Simulation summary

With DFT-PBEsol, we obtain for Rb2PtC6N6 in P-31m a volume of 23.2 Å^3/atom.
Calculations on the (11-20) ordered Cd0.6Zn0.4S0.4Se0.6 surface in R3m (8.2 Å thick film) with DFT-HSE06 yield an electron affinity χ of 3.83 eV.
With DFT-HSE06, we obtain for a substitutional lithium impurity at the gallium site (site 1 of 2) in ordered Ba0.5Sr0.5GaAl in P4mm (1 out of 8) a substitution energy E_sub of 1.36 eV.
With r2SCAN+D4, we obtain for a neutral bromine monovacancy in Br2 Cl4 Cs2 Te1 in I4/mmm (supercell of 36 atoms) a calculated widest DOS gap near the Fermi level E_F of 0.950 eV and a calculated electronic gap between occupied and empty levels of 0.950 eV.
Calculations on a substitutional oxygen impurity at the carbon site in C1 Hf2 N3 Ti2 in P4/mmm (1 out of 4) with DFT-r2SCAN yield a density of states N(E) averaged over approximately E_F ± 0.4 eV of 0.365 states/eV per atom.
With DFT-PBEsol, we obtain for a (11-20)-oriented film of Pd1 Rh1 (ca. 10 Å thick, outermost palladium exchanged for platinum) a density of states N(E) averaged over approximately E_F ± 0.2 eV of 1.744 states/eV per atom.
With sX-LDA, we obtain for the (11-20) Cl6 K1 Rb2 Rh1 surface in P-3m1 (10.5 Å thick film) a calculated band gap E_g of 3.32 eV.
With PET-MAD-S 1.6 (machine-learned potential), we obtain for Bi1 I1 Sr2 in R-3m a lowest zone-center optical phonon frequency (negative if imaginary) of 46.39 cm⁻¹.
With HISS, we obtain for the (11-20) surface of YCuP in P-6m2 (11.7 Å film) a work function Φ of 3.87 eV.
With HSE12+SOC, we obtain for the (010) Ca2 Cd1 Sb2 surface in Cmc2_1 (8.6 Å thick film) (remark: doubtful: it includes the strain energy of another functional's geometry) a surface energy γ of 0.59 J m-2.
Calculations on Hf1 Mn1 Sb2 in P-3m1 with DFT-HSE06 yield a magnetic moment per atom of 1.06 μB/atom.
With DFT-PBEsol, we obtain for a substitutional sulfur impurity at the oxygen site (5-fold site) in Ba4 Ir2 O9 in P-3m1 (1 out of 18) a substitution energy E_sub of 1.55 eV.